At the DFT-PBEsol level, a C-on-B substitution (site 1 of 2) in CrTa2B6 (space group P6/mmm, No. 191) (1 in 24) shows a substitution energy of 2.72 eV.
According to r²SCAN+SOC, Hf substituting for Zr (site 3 of 5) in ScZr12Zn3 (space group P4/mmm) (1 in 24) (remark: doubtful: it includes the strain energy of another functional's geometry) has a substitution energy of 0.13 eV.